ordered Ba0.5Sr0.5YF5 (C2/m, monoclinic) / DFT-PBEsol / formation energy from the elements -3.99 eV atom⁻¹
C3Hf2Nb4 (C2/m, monoclinic) / mBEEF / formation energy from the elements -0.60 eV atom⁻¹
CoNa2O4Sr (I-4, tetragonal) / r2SCAN+rVV10 (remark: doubtful: it includes the strain energy of another functional's geometry) / formation energy from the elements -1.87 eV atom⁻¹
LaSSe (Cm, monoclinic) / r2SCAN+D4 (remark: doubtful: it includes the strain energy of another functional's geometry) / formation energy from the elements -2.07 eV atom⁻¹
ordered Mg0.25Zn0.75LaSn (C2/m, monoclinic) / DFT-PBEsol (remark: doubtful: it relaxed to a cell whose proportions differ from the given one's by over 8%) / formation energy from the elements -0.55 eV atom⁻¹
Y5Zn (P4/mmm, tetragonal) / DFT-PBEsol / formation energy from the elements -0.10 eV atom⁻¹
Hf2Pt3S7Se3 (Cm, monoclinic) / r2SCAN+rVV10 (remark: doubtful: it includes the strain energy of another functional's geometry) / formation energy from the elements -0.93 eV atom⁻¹
LaLuP5Y3 (Cm, monoclinic) / DFT-PBEsol / formation energy from the elements -1.62 eV atom⁻¹